Calculated properties

crystal, case, functional, remark, result
non-crystalline InGaZnO4, "Ga atom (bonded to 4 O; 3.29 Å from the defect) at an O vacancy with one H 2.2 Å away (charge -1; as H on metal; the missing O was bonded to 1 In, 1 Ga and 1 Zn; the metals nearest to the vacant site are In at 1.6 Å, Ga at 1.7 Å, Zn at 2.5 Å, Zn at 2.7 Å and Ga at 3.7 Å)", LAK on r2SCAN geometries, "such values missed their lab check; a learned potential made the glass; metals trap two of the electrons, and in HSE06 such forms are almost never as stable as charge +1", ⁷¹Ga quadrupole coupling constant (C_Q) 9.1 MHz
amorphous InGaZnO_x (In/Ga/Zn molar ratio 4/1/1), "Ga atom (with a share of the trapped electrons; neighbours O at 1.86, 1.91 and 1.96 Å; nearest metal In at 2.78 Å; 4.8 Å from the defect) at an O vacancy holding one H (charge -1; as H on metal; the missing O was bonded to 3 In; nearest metals In at 2.0 Å, In at 2.1 Å, In at 2.3 Å, In at 3.1 Å and In at 3.3 Å)", LAK on r2SCAN geometries, "such values missed their lab check; a learned potential made the glass; metals trap two of the electrons, and in HSE06 such forms are almost never as stable as charge +1; includes a lasting rearrangement of the glass", ⁷¹Ga quadrupole coupling constant (C_Q) 17.3 MHz; quadrupolar asymmetry parameter η_Q 0.74
amorphous In-Ga-Zn oxide (In:Ga:Zn = 10:1:1), "Ga atom (bonded to 4 O; to 5 O without the defect; 2.19 Å from the defect) at an O vacancy with one H 3.3 Å away (charge -1; as H on metal; the missing O was bonded to 2 Ga and 1 Zn; the metals nearest to the vacant site are Ga at 1.6 Å, In at 2.0 Å, Ga at 2.2 Å, Zn at 3.3 Å and In at 3.7 Å)", LAK on r2SCAN geometries, "such values missed their lab check; a learned potential made the glass; it may ionize in a larger cell; metals trap two of the electrons, and in HSE06 such forms are almost never as stable as charge +1; includes a lasting rearrangement of the glass", ⁷¹Ga quadrupole coupling constant (C_Q) -26.9 MHz
amorphous In-Ga-O with In:Ga = 1:5, "Ga atom (bonded to 4 O; 2.66 Å from the defect) at an O vacancy holding two H (charge +2; as one H on metal and a hydroxyl; the missing O was bonded to 3 Ga; nearest metals Ga at 1.9 Å, Ga at 1.9 Å, Ga at 3.1 Å, Ga at 3.8 Å and Ga at 3.9 Å)", LAK on r2SCAN geometries, such values missed their lab check; a learned potential made the glass, ⁷¹Ga quadrupole coupling constant (C_Q) 16.3 MHz
non-crystalline Ga2O3, "Ga atom (bonded to 5 O at 1.86 to 2.04 Å), no defects, quench #8", r2SCAN with semicore states, "such values missed their lab check; a learned potential made the glass; the sign means little, as η is near 1", ⁷¹Ga quadrupole coupling constant (C_Q) -9.2 MHz
amorphous InGaZnO_x (In/Ga/Zn molar ratio 1/2/1), "Ga atom (bonded to 4 O; 3.60 Å from the defect) at an O vacancy holding one H (charge +1; as H on metal; the missing O was bonded to 1 In and 2 Ga; nearest metals Ga at 1.6 Å, Ga at 2.8 Å, In at 2.8 Å, In at 2.9 Å and Zn at 3.2 Å)", r2SCAN, such values missed their lab check; a learned potential made the glass, ⁷¹Ga quadrupole coupling constant (C_Q) 31.8 MHz; quadrupolar asymmetry parameter η_Q 0.56
amorphous InGaZnO_x (In/Ga/Zn molar ratio 1/3/6), "Ga atom (with a share of the trapped electrons; neighbours O at 1.88, 1.88 and 1.93 Å; nearest metal Zn at 2.52 Å; 1.69 Å from the defect) at an O vacancy holding one H (charge -1; as H on metal; the missing O was bonded to 1 Ga and 3 Zn; nearest metals Zn at 1.5 Å, Ga at 1.7 Å, Zn at 2.0 Å, Zn at 2.3 Å and Ga at 3.4 Å)", r2SCAN, "such values missed their lab check; a learned potential made the glass; metals trap two of the electrons, and in HSE06 such forms are almost never as stable as charge +1", ⁷¹Ga quadrupole coupling constant (C_Q) 15.3 MHz; quadrupolar asymmetry parameter η_Q 0.45
amorphous In-Ga-O with In:Ga = 1:2, "Ga atom (bonded to 4 O; 3.92 Å from the defect) at interstitial H (charge -1; as H on metal; nearest metals In at 1.7 Å, In at 2.3 Å, Ga at 3.0 Å, In at 3.1 Å and Ga at 3.1 Å)", r2SCAN, "such values missed their lab check; a learned potential made the glass; usually not the lowest form at this charge; the sign means little, as η is near 1", ⁷¹Ga quadrupole coupling constant (C_Q) 18.1 MHz; quadrupolar asymmetry parameter η_Q 0.97
amorphous Ga-Zn oxide (Ga:Zn = 2:1), "Ga atom (bonded to 4 O; 3.54 Å from the defect) at an O vacancy (charge +2; the missing O was bonded to 3 Ga; nearest metals Ga at 2.5 Å, Ga at 3.3 Å, Zn at 3.3 Å, Zn at 3.4 Å and Ga at 3.5 Å)", LAK on r2SCAN geometries, such values missed their lab check; a learned potential made the glass; includes a lasting rearrangement of the glass, ⁷¹Ga quadrupole coupling constant (C_Q) -20.1 MHz
amorphous InGaZnO_x (In/Ga/Zn molar ratio 2/3/1), "Ga atom (bonded to 4 O; 3.42 Å from the defect) at an O vacancy with one H 3.4 Å away (charge -1; as H on metal; the missing O was bonded to 2 In, 1 Ga and 1 Zn; the metals nearest to the vacant site are In at 1.5 Å, In at 1.8 Å, In at 2.6 Å, In at 2.8 Å and Ga at 3.4 Å)", r2SCAN, "such values missed their lab check; a learned potential made the glass; metals trap two of the electrons, and in HSE06 such forms are almost never as stable as charge +1; the sign means little, as η is near 1", ⁷¹Ga quadrupole coupling constant (C_Q) -14.8 MHz; quadrupolar asymmetry parameter η_Q 0.93
amorphous In-Ga-O with In:Ga = 1:1, "Ga atom (bonded to 4 O; 3.05 Å from the defect) at interstitial H (charge -1; as a hydroxyl; nearest metals Ga at 2.4 Å, In at 2.5 Å, In at 2.6 Å, Ga at 3.1 Å and In at 3.2 Å)", LAK on r2SCAN geometries, "such values missed their lab check; a learned potential made the glass; metals trap two of the electrons, and in HSE06 such forms are almost never as stable as charge +1; includes a lasting rearrangement of the glass", ⁷¹Ga quadrupole coupling constant (C_Q) 19.4 MHz
amorphous In-Ga-Zn oxide (In:Ga:Zn = 1:3:2), "Ga atom (bonded to 4 O; 2.88 Å from the defect) at an O vacancy with one H 2.5 Å away (charge -1; as H on metal; the missing O was bonded to 2 In, 1 Ga and 1 Zn; the metals nearest to the vacant site are In at 1.8 Å, In at 1.9 Å, Ga at 2.3 Å, Zn at 2.5 Å and Zn at 3.7 Å)", LAK on r2SCAN geometries, "such values missed their lab check; a learned potential made the glass; metals trap two of the electrons, and in HSE06 such forms are almost never as stable as charge +1", ⁷¹Ga quadrupole coupling constant (C_Q) 11.1 MHz
amorphous In-Ga-Zn oxide (In:Ga:Zn = 3:2:1), "Ga atom (bonded to 4 O; 3.51 Å from the defect) at interstitial H (charge +1; as a hydroxyl; nearest metals Zn at 2.4 Å, In at 2.6 Å, Zn at 2.8 Å, Ga at 3.2 Å and Ga at 3.4 Å)", HSE06 on r2SCAN geometries, such values missed their lab check; a learned potential made the glass, ⁷¹Ga quadrupole coupling constant (C_Q) 23.4 MHz
amorphous In-Ga-Zn oxide (In:Ga:Zn = 5:1:6), "Ga atom (neighbours O at 1.85, 1.86 and 1.93 Å; H at 1.58 Å; nearest metal In at 3.05 Å; 1.58 Å from the defect) at an O vacancy holding one H (charge +1; as H on metal; the missing O was bonded to 2 In and 1 Ga; nearest metals Ga at 1.8 Å, In at 2.5 Å, In at 2.5 Å, Zn at 3.2 Å and In at 3.6 Å)", HSE06 on r2SCAN geometries, such values missed their lab check; a learned potential made the glass, ⁷¹Ga quadrupole coupling constant (C_Q) -20.8 MHz; quadrupolar asymmetry parameter η_Q 0.78
amorphous Ga-Zn oxide (Ga:Zn = 5:1), "Ga atom (bonded to 4 O; 3.16 Å from the defect) at an O vacancy (charge 0; the missing O was bonded to 3 Ga; nearest metals Ga at 1.5 Å, Ga at 1.5 Å, Ga at 2.0 Å, Ga at 3.2 Å and Zn at 3.3 Å)", LAK on r2SCAN geometries, such values missed their lab check; a learned potential made the glass, ⁷¹Ga quadrupole coupling constant (C_Q) 16.8 MHz
amorphous Ga-Zn-O with Ga:Zn = 1:5, "Ga atom (bonded to 4 O; 2.95 Å from the defect) at interstitial H (charge -1; as H on metal; nearest metals Zn at 1.6 Å, Zn at 1.7 Å, Zn at 2.5 Å, Zn at 3.0 Å and Ga at 3.0 Å)", HSE06 on r2SCAN geometries, such values missed their lab check; a learned potential made the glass; usually not the lowest form at this charge; includes a lasting rearrangement of the glass, ⁷¹Ga quadrupole coupling constant (C_Q) 10.6 MHz
amorphous Ga-Zn-O with Ga:Zn = 1:1, "Ga atom (bonded to 4 O; 2.74 Å from the defect) at interstitial H (charge +1; as a hydroxyl; nearest metals Ga at 2.4 Å, Zn at 2.6 Å, Ga at 2.7 Å, Zn at 2.9 Å and Ga at 3.1 Å)", r2SCAN, such values missed their lab check; a learned potential made the glass, ⁷¹Ga quadrupole coupling constant (C_Q) 15.4 MHz; quadrupolar asymmetry parameter η_Q 0.48
amorphous InGaZnO_x (In/Ga/Zn molar ratio 1/1/2), "Ga atom (bonded to 4 O at 1.83 to 1.91 Å) (the lower in coupling of 2 such), no defects, quench #8", r2SCAN with semicore states, such values missed their lab check; a learned potential made the glass, ⁷¹Ga quadrupole coupling constant (C_Q) -11.3 MHz
amorphous In-Ga-O with In:Ga = 3:1, "Ga atom (bonded to 5 O; 3.69 Å from the defect) at an O vacancy (charge 0; the missing O was bonded to 2 In and 1 Ga; nearest metals In at 1.6 Å, Ga at 1.6 Å, In at 2.3 Å, In at 3.2 Å and Ga at 3.5 Å)", LAK on r2SCAN geometries, such values missed their lab check; a learned potential made the glass, ⁷¹Ga quadrupole coupling constant (C_Q) 12.1 MHz
amorphous InGaZnO_x (In/Ga/Zn molar ratio 1/4/1), "Ga atom (bonded to 5 O; 3.49 Å from the defect) at an O vacancy holding two H (charge 0; as two H on metals; the missing O was bonded to 3 Ga and 1 Zn; nearest metals Ga at 1.7 Å, Ga at 2.0 Å, Ga at 2.4 Å, Zn at 2.7 Å and Ga at 3.5 Å)", r2SCAN, such values missed their lab check; a learned potential made the glass, ⁷¹Ga quadrupole coupling constant (C_Q) 16.0 MHz; quadrupolar asymmetry parameter η_Q 0.76
amorphous InGaZnO_x (In/Ga/Zn molar ratio 3/1/1), "Ga atom (bonded to 4 O; 3.64 Å from the defect) at interstitial H (charge -1; as H on metal; nearest metals In at 1.7 Å, Ga at 2.4 Å, Ga at 2.9 Å, In at 2.9 Å and In at 3.2 Å)", HSE06 on r2SCAN geometries, such values missed their lab check; a learned potential made the glass; usually not the lowest form at this charge, ⁷¹Ga quadrupole coupling constant (C_Q) -24.5 MHz
amorphous InGaZnO_x (In/Ga/Zn molar ratio 3/1/2), "Ga atom (bonded to 5 O; 3.53 Å from the defect) at interstitial H (charge -1; as a hydroxyl; nearest metals Ga at 2.3 Å, Zn at 2.5 Å, In at 2.6 Å, In at 2.8 Å and Zn at 2.8 Å)", LAK on r2SCAN geometries, "such values missed their lab check; a learned potential made the glass; it may ionize in a larger cell; metals trap two of the electrons, and in HSE06 such forms are almost never as stable as charge +1; the sign means little, as η is near 1", ⁷¹Ga quadrupole coupling constant (C_Q) -9.8 MHz
amorphous Ga-Zn-O with Ga:Zn = 1:2, "Ga atom (bonded to 4 O; 3.12 Å from the defect) at an O vacancy (charge +2; the missing O was bonded to 1 Ga and 3 Zn; nearest metals Zn at 2.1 Å, Ga at 2.3 Å, Zn at 2.5 Å, Zn at 2.7 Å and Zn at 2.9 Å)", r2SCAN, such values missed their lab check; a learned potential made the glass; includes a lasting rearrangement of the glass, ⁷¹Ga quadrupole coupling constant (C_Q) 15.1 MHz; quadrupolar asymmetry parameter η_Q 0.42